amorphous InGaZnO4 of low density (5.53 g/cm³), In atom (with a share of the trapped electrons; neighbours O at 2.10, 2.18, 2.34 and 2.35 Å; nearest metal In at 3.03 Å; 3.65 Å from the defect) at interstitial H (charge -1; as a hydroxyl; nearest metals Ga at 2.4 Å, In at 2.8 Å, In at 2.8 Å, Ga at 2.9 Å and Zn at 2.9 Å)
functional: r2SCAN
remark: a learned potential made the glass; it may ionize in a larger cell; metals trap two of the electrons, and in HSE06 such forms are almost never as stable as charge +1; includes a lasting rearrangement of the glass
sphere-projected s population difference for the same atom (defective minus defect-free): 0.13